First-principles data

Formula	Method	q$_{Hirshfeld}$(Ru) in the first reactant [e]	r(C-I) for the reacting bond of reactant 2 [Å]	MBO of the reacting C–I bond in reactant 2	q$_{Hirshfeld}$(C) at the reaction site in reactant 2 [e]
gas-phase CH$_3$CH$_2$I activation by Ru(CH$_2$CHCH$_2$)$_2$ through oxidative addition to yield Ru(CH$_2$CHCH$_2$)$_2$(C$_2$H$_5$)I	ωB97X-D3(BJ)	0.36	2.13	1.03	-0.08